aqueous oxidation of the Si-H bond of Si(CH3)3-H (a cluster model of hydrogen-rich SiC or SiCO) by HO2⁻, 3 further explicit waters, etchant at 1 mol/L, a second alternative to the lowest path found, multistep oxidation | DLPNO-CCSD(T)/CBS//B3LYP-D4 plus ωB97M-V/SMD solvation (remark: this method missed its lab check) | ΔG‡ at 25 °C (maximum rise in G from the reactants or any prior minimum): 102.0 kJ/mol